Simulation summary

crystal, space group, method, electron effective mass [m_e], experiment
AuCuNa₄Sb₂, C2/m, r2SCAN+rVV10, 0.35, -
Si12O23, P1, r²SCAN, 0.79, -
CaSrTe₂O₆, P1̄, r²SCAN, 1.48, -
GaZnSe₂, P3m1, r2SCAN+D4, 0.17, -
hafnium nitride iodide (HfNI), Pmmn, r2SCAN+D4, 0.45, -
cadmium germanium phosphide (CdGeP₂), Pna2₁, r²SCAN, 0.33, -
yttrium iodide (YI₃), R3̄, r²SCAN, 1.33, -
PbCa₂I₆, R3̄m, r²SCAN, 0.46, -
YNaGe₂N₄, I4̄, r²SCAN, 0.35, -
In₃AsSe₃, Cm, r2SCAN+rVV10, 0.13, -
BiBa₂TlS₄, P2/c, r2SCAN+rVV10, 0.45, -
Zn2SeCl2, I-4m2, r2SCAN+D4, 0.30, -
double perovskite MgSr₂TeO₆, I4/m, r²SCAN, 0.45, -
CuHgAlS3, Pmm2, r²SCAN, 0.16, -
Sn₂CdSrO₆, R3, r²SCAN, 0.25, -
Tl2IBr, P4/mmm, r2SCAN+rVV10, 0.39, -
InGa2Se3, Cm, r²SCAN, 0.16, -
KLiZnS2, I-4m2, r²SCAN, 0.30, -
Zn₂MgLi₃Sb₃, Imm2, r²SCAN, 0.32, -
tetragonal double perovskite GaSr₂SbO₆, -, r²SCAN, 0.31, -
ZrIBr, C2/m, r2SCAN+rVV10, 1.15, -
germanium dichloride (GeCl₂), Pbcn, r²SCAN, 0.57, -
hafnium triselenide (HfSe₃), P2₁/m, r2SCAN+D4, 0.40, -
BiSbOS2, P21/m, r2SCAN+rVV10, 0.32, -
NbSeS3, P1, r2SCAN+rVV10, 0.57, -
ZrICl, P2₁/m, "r2SCAN, without spin-orbit coupling", 0.90, -
Bi2O2(TeO3), Aem2, r2SCAN+rVV10, 0.84, -
cadmium orthoborate (Cd₃(BO₃)₂), R3̄c, r2SCAN+rVV10, 0.35, -
lithium strontium germanate (Li₂SrGeO₄), I4̄2m, r²SCAN, 0.47, -
SnS, C2/m, r²SCAN, 0.20, "SnS (Pnma): electron mass = 0.45 m_e (density-of-states, approximate)"
BiI₂Br, Immm, r2SCAN+D4, 0.18, -
AgLaSe₂, P4̄2₁m, r²SCAN, 0.32, -